Calculated properties

MoO2(NH3)Cl* → MoO2Cl* + NH3* on the Mo/N-terminated β-Mo2N(001) surface
functional: rev-vdW-DF2
remark: DFT didn't follow the whole path
Mo-N distance in the transition state (breaking bond): 2.45 Å
magnitude of the transition state's imaginary frequency (rigid slab): 67 cm-1
net Bader charge on the adsorbate in the transition state: -1.12 e
zero-point correction to the forward barrier: -0.04 eV